Simulation summary

Ti$_2$Mn$_3$Si (No. 194), neutral V$_{\mathrm{Si}}$, supercell of 36 atoms; HSE03; density of states within about 0.4 eV of the Fermi level 0.653 states/eV per atom
Ti$_4$TaV$_3$C$_4$ (No. 160); AM05; density of states within about 0.4 eV of the Fermi level 0.836 states/eV per atom
Fe$_4$Pd$_5$ (No. 139), Cr$_{\mathrm{Fe}}$, on 1 of 12 sublattice sites; PBEsol; density of states within about 0.4 eV of the Fermi level 1.033 states/eV per atom; spin polarisation near the Fermi level -33.34 %; net spin moment of the cell 38.95 μB; largest spin moment on one atom 3.024 μB
Y2Ag2Mg3 (C2/m); HSE06; density of states within about 0.4 eV of the Fermi level 0.531 states/eV per atom